Simulation summary

## H2O2/Si(100)-p(2×2), clean surface with buckled dimers, 0.85 intact molecules per nm²
ωB97M-V//r2SCAN+rVV10 results
remark: the same calculation in r2SCAN+rVV10 missed its lab check; at best metastable, as a reacted form is lower in r2SCAN+rVV10
ΔE_ads (negative means binding): -1.03 eV

## Mo(C6H6)2 adsorbed on amorphous SiO2 with 2.1 OSiMe3 and 2.1 OH per nm², coverage 0.69 per nm², intact
rev-vdW-DF2//r2SCAN+rVV10 results
remark: not checked against measurements; one small patch, and a learned potential made the glass; the surface is metastable, as it has a lower form
ΔE_ads (negative means binding): -0.74 eV

## Ru(C2H5)Cp(CO)2 adsorbed on Ru(0001)
r2SCAN+rVV10//rev-vdW-DF2 results
remark: the same calculation in rev-vdW-DF2 missed its lab check
binding energy to the surface (negative if bound): -3.31 eV
ΔE_form (ref. Ru(s), CH4(g), H2O(g), H2(g)): 9.23 eV

## MoO2Cl2(ads) on clean Cu(111), 1.14 intact molecules per nm²
RPA@PBEsol//r2SCAN+rVV10 results
remark: not checked against measurements; partly dissociated, with a bond stretched by over 18%; at best metastable, as a reacted form is lower in r2SCAN+rVV10
ΔE_ads (negative means binding): -1.09 eV